When the SiC(110) (F-43m)/tetragonal CuInS₂(110) interface is calculated with r2SCAN+rVV10 with HSE06 band edges, the VBM of SiC relative to CuInS₂ is -1.41 eV and the CBM of SiC relative to CuInS₂ is -0.370 eV.

We ran r2SCAN+rVV10 with HSE06 band edges on the hexagonal AlN(10-10)/cubic CsF(100) interface and found that its VBM of AlN relative to CsF is 3.20 eV and its CBM of AlN relative to CsF is 1.50 eV.

When the monoclinic SrSiO₃(11-1)/antifluorite K₂S(110) interface is calculated with r2SCAN+rVV10 with HSE06 band edges, the VBM of SrSiO₃ relative to K₂S is -2.53 eV and the CBM of SrSiO₃ relative to K₂S is 0.572 eV.

We ran r2SCAN+rVV10 with HSE06 band edges on Pm-3m BaZrO3(100) on Ibam SiSe2(010) and found that its VBM of BaZrO₃ relative to SiSe₂ is 0.452 eV and its CBM of BaZrO₃ relative to SiSe₂ is 2.47 eV.

When the tetragonal AgLaOS(001)/PbFCl-type LaSF(001) interface, fit 2 is calculated with r2SCAN+rVV10 with HSE06 band edges, the VBM of AgLaOS relative to LaSF is 2.06 eV and the CBM of AgLaOS relative to LaSF is 2.10 eV.

We ran r2SCAN+rVV10 with HSE06 band edges on Pnma Sb2Se3(100) on F-43m AlAs(110) and found that its VBM of Sb₂Se₃ relative to AlAs is -0.434 eV and its CBM of Sb₂Se₃ relative to AlAs is -1.07 eV.

We ran r2SCAN+rVV10 with HSE06 band edges on the tetragonal BaMoO₄(001)/tetragonal AlInAs₂(001) [zincblende (100)] interface and found that its VBM of BaMoO₄ relative to AlInAs₂ is -4.11 eV and its CBM of BaMoO₄ relative to AlInAs₂ is 0.0143 eV.

When P-1 In4Sn3O12(01-1) on P63/mmc MoTe2(0001) is calculated with r2SCAN+rVV10 with HSE06 band edges, the VBM of In₄Sn₃O₁₂ relative to MoTe₂ is -2.53 eV and the CBM of In₄Sn₃O₁₂ relative to MoTe₂ is -0.954 eV.

We ran r2SCAN+rVV10 with HSE06 band edges on the monoclinic AlGa₃N₄(010) [wurtzite (11-20)]/B3 BeTe(110) interface and found that its VBM of AlGa₃N₄ relative to BeTe is -1.26 eV and its CBM of AlGa₃N₄ relative to BeTe is 0.0838 eV.

When Fm-3m RbCl(100) on Fm-3m PbTe(100), fit 2 is calculated with r2SCAN+rVV10 with HSE06 band edges, the VBM of RbCl relative to PbTe is -2.72 eV and the CBM of RbCl relative to PbTe is 3.18 eV.

When the orthorhombic YCrO₃(100)/cubic ZnS(110) interface is calculated with r2SCAN+rVV10 with HSE06 band edges, the VBM of YCrO₃ relative to ZnS is -0.707 eV and the CBM of YCrO₃ relative to ZnS is 0.322 eV.

We ran r2SCAN+rVV10 with HSE06 band edges on the SiC(110) (F-43m)/cubic InP(110) interface and found that its VBM of SiC relative to InP is -1.09 eV and its CBM of SiC relative to InP is -0.249 eV.

When Fddd Sc2S3(001) on P-1 In4Sn3O12(001) is calculated with r2SCAN+rVV10 with HSE06 band edges, the VBM of Sc₂S₃ relative to In₄Sn₃O₁₂ is 2.82 eV and the CBM of Sc₂S₃ relative to In₄Sn₃O₁₂ is 1.97 eV.

We ran r2SCAN+rVV10 with HSE06 band edges on the rhombohedral KSmS₂(0001)/rhombohedral BaSnF₆(11-20) interface (remark: 4f levels left out) and found that its VBM of KSmS₂ relative to BaSnF₆ is 7.39 eV and its CBM of KSmS₂ relative to BaSnF₆ is 2.73 eV.

When F-43m BeS(110) on P4/nmm Ba2OTe(001) is calculated with r2SCAN+rVV10 with HSE06 band edges, the VBM of BeS relative to Ba₂OTe is -1.33 eV and the CBM of BeS relative to Ba₂OTe is 0.336 eV.

When the tetragonal AlInP₂(100) [zincblende (110)]/hexagonal K₃As(0001) interface is calculated with r2SCAN+rVV10 with HSE06 band edges, the VBM of AlInP₂ relative to K₃As is -1.04 eV and the CBM of AlInP₂ relative to K₃As is 0.420 eV.

We ran r2SCAN+rVV10 with HSE06 band edges on the B1 MgO(100)/tetragonal Cu₂CdSiTe₄(001) interface and found that its VBM of MgO relative to Cu₂CdSiTe₄ is -2.71 eV and its CBM of MgO relative to Cu₂CdSiTe₄ is 2.85 eV.

When the tetragonal TmOI(001)/NaCl-type KH(100) interface is calculated with r2SCAN+rVV10 with HSE06 band edges (remark: 4f levels left out), the VBM of TmOI relative to KH is -2.25 eV and the CBM of TmOI relative to KH is -2.74 eV.

When the cubic Mg₂Ge(111)/rhombohedral YOF(01-12) interface, fit 2 is calculated with r2SCAN+rVV10 with HSE06 band edges, the VBM of Mg₂Ge relative to YOF is 5.20 eV and the CBM of Mg₂Ge relative to YOF is -1.04 eV.

When F-43m ZnS(110) on P4/nmm AgLaOS(001) is calculated with r2SCAN+rVV10 with HSE06 band edges, the VBM of ZnS relative to AgLaOS is -1.13 eV and the CBM of ZnS relative to AgLaOS is -0.120 eV.

When the tetragonal Cs₂HgO₂(001)/cubic ScN(100) interface is calculated with r2SCAN+rVV10 with HSE06 band edges, the VBM of Cs₂HgO₂ relative to ScN is -2.78 eV and the CBM of Cs₂HgO₂ relative to ScN is -0.292 eV.

When the cubic MgSe(100)/cubic SiGe(110) interface, fit 2 is calculated with r2SCAN+rVV10 with HSE06 band edges, the VBM of MgSe relative to SiGe is -1.63 eV and the CBM of MgSe relative to SiGe is -0.0966 eV.

When P63mc MgTe(11-20) on I4/mmm Ba2HfS4(001) is calculated with r2SCAN+rVV10 with HSE06 band edges, the VBM of MgTe relative to Ba₂HfS₄ is 0.316 eV and the CBM of MgTe relative to Ba₂HfS₄ is 1.81 eV.

When the orthorhombic BaCO₃(001)/monoclinic BiVO₄(11-1) interface is calculated with r2SCAN+rVV10 with HSE06 band edges, the VBM of BaCO₃ relative to BiVO₄ is -0.459 eV and the CBM of BaCO₃ relative to BiVO₄ is 2.67 eV.